First-principles data

Q: What does r²SCAN give for ordered Sc0.5In0.25Al0.25N (space group R-3m, No. 166) (remark: without LO-TO splitting)?
A: The highest zone-center phonon is 693 cm-1.

Task: estimate the LDA result for Zr2N2O (space group I4/mmm).
Answer: volume 17.0 Å³/atom